compound, symmetry, system, observed, theory, remark, result
MoTe2, -, "sheet, +2.4% uniaxial strain along a shortest lattice vector", -, Stillinger-Weber (force field), without LO-TO splitting, highest phonon wavenumber at q = 0 (without LO–TO splitting) 331 1/cm
rhombohedral TiNb4C2N3, "R3m, no. 160", -, -, PBEsol, -, density 7.678 g/cm3; nearest-neighbor distance averaged over all atoms 2.172 angstrom; lattice parameter along the a axis 3.086 angstrom; lattice parameter c 38.19 angstrom; Ti-site bond length averaged over the 6 nearest neighbours 2.157 angstrom
Li2InCd, Fm-3m, -, -, PBEsol, -, mean atomic volume 17.8 Å³/atom
trigonal Ti4Al2CO, "P-3m1, no. 164", -, -, MACE-MPA-0 (machine-learned potential), -, K_0 156 GPa
tetragonal chromium nitride (CrN), "I4/mmm, no. 139", "uniaxial ε_[110] = -2.4%, ε_⊥ = 0", "unstrained CrN (orthorhombic, Pnma): ordered moment = 2.4 μB (for Cr)", PBE, -, mean density of states in a window of roughly ±0.4 eV centred on E_F 0.538 states/eV per atom; largest atomic spin magnetic moment 2.291 Bohr magnetons; E(ε) − E(0) 10.12 meV/atom; tension-positive uniaxial stress -15.05 GPa
tetragonal YScN2, "P4/mmm, no. 123", -, -, LDA, without LO-TO splitting, highest phonon wavenumber at q = 0 (without LO–TO splitting) 541 1/cm
SnGe3O8, Immm, +1.2% uniaxial strain along [010], -, PBEsol, -, harmonic average of the effective mass of holes over crystal directions 1.339 mₑ; E(ε) − E(0) 1.442 meV/atom; tension-positive uniaxial stress 4.213 GPa
Cu2CdGeTe4, I-4, +1.5% biaxial strain in the (110) plane, -, PBE, -, mean atomic volume 30.2 Å³/atom
rhombohedral InGa2AlO6, "R3, no. 146", "R3 ordering, 54% unlike pairs", -, PBE0@PBE, -, computed E_gap 5.05 eV
rhombohedral ZrSn3S8, "R-3m, no. 166", under biaxial strain of +1.5% in the (0001) plane, -, PBE, without LO-TO splitting, highest phonon wavenumber at q = 0 (without LO–TO splitting) 314 1/cm
GeSi2O6, C222, +1.2% biaxial strain in the (100) plane, -, rigid-ion Morse (force field), -, mean atomic volume 15.1 Å³/atom
trigonal cadmium silicon arsenide (CdSiAs2), "P3m1, no. 156", under 2 GPa, -, PBE+D3, -, mean atomic volume 23.9 Å³/atom
tetragonal Sr2FeOsO6, "P4/mmm, no. 123", "P4/mmm ordering, 33% unlike pairs", -, r2SCAN, doubtful, magnetic moment 0.52 μB/atom
wurtzite boron nitride, -, under biaxial strain of -0.8% in the (10-10) plane, -, non-SCC DFTB (tight binding), -, E(ε) − E(0) 1.896 meV/atom; mean in-plane stress σ_∥ (positive = tensile) -6.096 GPa
TaW2MoS8, Pmm2, +4.5% shear strain between [100] and [001], -, LDA, -, mean density of states in a window of roughly ±0.4 eV centred on E_F 0.217 states/eV per atom
tetragonal Ge2SiN4, "I-42d, no. 122", "+2% equibiaxial strain in (001), other strain components zero", -, HSE06@PBE, -, computed E_g^dir 3.678 eV
trigonal Te2MoO9, "P-3m1, no. 164", under 9 GPa, -, PBEsol, -, relative change in volume ΔV/V_0 -3.974 %
hexagonal TiSiC2, "P6_3mc, no. 186", -3% strain applied along the [0001] axis, -, PBE, -, mean ε_trans 0.703 %
tetragonal RhNi2Cu2, "I4/mmm, no. 139", -, -, PBE, -, mean density of states in a window of roughly ±0.2 eV centred on E_F 1.400 states/eV per atom; spin polarization near E_F -52.71 %; largest atomic spin magnetic moment 0.516 Bohr magnetons
rhombohedral Pb4S3Se, "R-3m, no. 166", under biaxial strain of -1% in the (0001) plane, -, PET-OMat-S (machine-learned potential), -, mean atomic volume 27.5 Å³/atom
cubic TiTa, "Pm-3m, no. 221", -, -, PBE, doubtful: it includes the strain energy of another functional's geometry, formation energy per atom 0.13 eV/atom
pyrite-type ruthenium(IV) oxide, -, -, "RuO2 (tetragonal, P42/mnm): formation enthalpy = -305 kJ/mol (298 K)", r2SCAN, -, formation energy per atom -1.12 eV/atom
rhombohedral CoNi2Cu2, "R3m, no. 160", under biaxial strain of +0.5% in the (0001) plane, -, EAM (force field), -, E(ε) − E(0) 0.572 meV/atom; mean in-plane stress σ_∥ (positive = tensile) 1.594 GPa
monoclinic HfZr5N6, "C2/m, no. 12", -, -, PET-OMAD-S (machine-learned potential), -, mean atomic volume 11.7 Å³/atom
trigonal Ga2NAs, "P3m1, no. 156", -, -, PBEsol, -, formation energy per atom -0.11 eV/atom
trigonal VW2CN2, "P3m1, no. 156", -, -, PBEsol, -, "mean density of states in a window of roughly ±0.2 eV centred on E_F 0.346 states/eV per atom; free-carrier plasma energy averaged over all directions 4.288 eV; unscreened plasma energy in the basal plane 4.442 eV; ħω_p,c 3.964 eV; ρ_0λ averaged over transport directions 11.99 10⁻¹⁶ Ω m²; resistivity–mean free path product in the basal plane 11.63 10⁻¹⁶ Ω m²"
hexagonal LiAlPI, "P6_3mc, no. 186", under biaxial strain of +1% in the (0001) plane, -, PBE+D3, doubtful, mean density of states in a window of roughly ±0.2 eV centred on E_F 0.154 states/eV per atom
Cs2AgInCl6 double perovskite, Fm-3m, -, -, PBE, -, lowest zone-center optical phonon frequency (negative if imaginary) 32.66 1/cm
cubic Mg3Ni3As4, "P-43m, no. 215", -, -, PBEsol, without LO-TO splitting, highest phonon wavenumber at q = 0 (without LO–TO splitting) 295 1/cm
zinc-blende SiGe, F-43m, -1.6% biaxial strain in the (110) plane, -, PBEsol, -, lowest zone-center optical phonon frequency (negative if imaginary) 412.2 1/cm
triclinic LiGaMo2O8, "P-1, no. 2", under biaxial strain of -1.2% in the (010) plane, -, HSE06, -, computed E_g^dir 4.952 eV
rhombohedral HfZrNi2Sn2, "R3m, no. 160", +1% strain applied along the [0001] axis, -, LDA, -, mean ε_trans -0.268 %